First-principles data

formula & symmetry & case & functional & remark & result \\
\hline
HfAgKS$_3$ & Cmcm & - & r2SCAN & - & volume 22.8 Å³ per atom \\
HfLi$_2$K$_2$Se$_4$ & C2/m & - & PBEsol & - & elastic Debye temperature θ$_D$ 247.2 K \\
Nb$_3$Ti$_2$N$_5$(110) slab & I4/mmm & 6.5 Å film & r2SCAN & - & surface energy per unit area 1.50 J m-2 \\
NiPt$_5$Fe$_6$(001) slab & Immm & 5.6 Å film & PET-OMat-S (machine-learned potential) & - & surface energy per unit area 2.12 J m-2 \\
RuMo$_3$ & Pm-3n & cobalt dopant on a ruthenium site, 25% Co & PBEsol+DMFT & - & largest lasting magnetic moment of any d shell in the paramagnetic regime 0.499 μB; instantaneous d-shell moment (maximum over sites) 1.770 μB \\
V$_5$Se$_4$(110) slab & I4/m & 6.5 Å film & PBEsol+DMFT & - & calculated band-gap energy 0.00 eV \\
BiAgCs$_2$I$_5$Br & I4mm & - & PBEsol & - & directionally averaged hole effective mass (harmonic mean) 0.311 m_0 \\
Al$_2$GaAsSb$_2$ & I-4m2 & - & PBEsol+D3(BJ) & doubtful: it includes the strain energy of another functional's geometry & formation energy -0.12 eV per atom \\
D019 Ir$_3$Mo & - & platinum dopant on an iridium site, 1 in 18 & HSE06 & - & ΔE$_{sub}$ 0.45 eV \\
A15 V$_3$Ge & Pm-3n & rhenium dopant on a germanium site, 1 in 8 & HSE06 & - & ΔE$_{sub}$ 0.41 eV \\
Al$_3$Cu$_2$NiHfSc$_2$(010) slab & Amm2 & 17.9 Å film & optB86b-vdW & doubtful: it includes the strain energy of another functional's geometry & surface energy per unit area 1.92 J m-2 \\
Cu$_2$SrSe$_2$(11-20) slab & P-3m1 & 6.2 Å film & r²SCAN+D3(BJ) & - & surface energy per unit area 0.64 J m-2 \\